DFT results

clean (10-10) surface of wurtzite ZnO, surface Zn atom (bonded to 3 O, and to F of the adsorbate; 0.1 Å above the adsorbate-free surface's top heavy atom; one of 2 alike) beside the adsorbed product of the step WF6 → WF5* + F*, coverage 0.75 per nm² by r²SCAN on r²SCAN+rVV10 geometries (remark: the product may have lower forms) → ground-state Bader charge of Zn 1.34 e, Bader charge on core-ionised Zn, counting the hole's positive charge 1.92 e, max–min spread in initial-state Zn 2p3/2 chemical shifts among like atoms 0.22 eV
NH* → H* + N* on D0₂₃-ZrAl$_{3}$(110), Al termination by RPBE//rev-vdW-DF2 (remark: not checked against measurements) → ΔE of reaction with adsorbates at infinite separation 0.30 eV
Ta on Mo's site in amorphous Mo2C, mean over sites by RPBE on r²SCAN geometries (remark: not checked against measurements; a learned potential made the glass) → substitutional energy with respect to bulk tantalum and bulk molybdenum -0.41 eV
saddle point for the gas-phase SiH$_{2}$F$_{2}$ + H$_{2}$ → SiH$_{3}$F + HF protonolysis reaction, singlet path by ωB97X-D3(BJ) → forming H–F bond length 1.22 angstrom, forming-bond H-F Mayer BO 0.34
conversion of adsorbed (CH₃)₂NNH₂ to adsorbed CH₃N(CH₂)NH₂ plus adsorbed hydrogen on Ru(0001) covered beforehand by 1.3 COD per nm², 1.59 nm² cell, cod: 1,5-cyclooctadiene by harmonic transition-state theory on r²SCAN+rVV10//rev-vdW-DF2 (remark: the same calculation in rev-vdW-DF2 missed its lab check on clean surfaces' barriers; may be too fast, as any rise to the separated fragments isn't counted) → log10(k$_{f}$/s⁻¹) at 200 °C 7.4, log10(k$_{f}$/s⁻¹) at 300 °C 8.3, log10(k$_{f}$/s⁻¹) at 400 °C 9.0
In dangling-bond defect (two In–P back bonds, one In–O) in the interfacial region of HfO$_{2}$ on In-terminated InP(001), 0.9 Å into the InP from interface 2, the lower cation-terminated (001) face of InP against HfO2, total charge +1, reaction: In-H → bare In + H in a nearby bond by HISS (remark: one path at one site in one model; an end point may not be fully relaxed; more than one step, with one saddle converged; the products have a lower arrangement; not checked against measurements) → reverse barrier 0.58 eV
Bi at the Σ7 (321)[-111] symmetric tilt grain boundary in fcc Cu, one solute atom per 0.96 nm² by r²SCAN (remark: not checked against measurements) → surface binding energy of the solute relative to a substitutional site in bulk Cu, negative for binding, for the site inherited from the cleaved boundary -2.67 eV
Al$_{7}$InN$_{8}$ (space group Cm), Pt$_{\mathrm{In}}$ center, an ordered alloy, with chemical potentials relative to the elements of -1.88 eV for Pt and 0 eV for In by r²SCAN with HSE06 band edges (remark: not checked against measurements) → defect formation energy of the +2 charge state for E$_{F}$ at the valence band edge 3.37 eV, defect formation energy of the +1 charge state for E$_{F}$ at the valence band edge 4.26 eV, defect formation energy of the 0 charge state for E$_{F}$ at the valence band edge 5.92 eV, defect formation energy of the -1 charge state for E$_{F}$ at the valence band edge 8.79 eV, defect formation energy of the -2 charge state for E$_{F}$ at the valence band edge 12.45 eV, midgap formation energy 5.92 eV